r²SCAN predicts that the La1 Ni1 P2 Rh1 (100) surface in P4/nmm (6.1 Å film) has a work function φ of 3.70 eV.
vdW-DF2 gives the Co1 Sb2 Sm1 (100) surface in P4/nmm (4.3 Å film) a work function φ of 4.32 eV.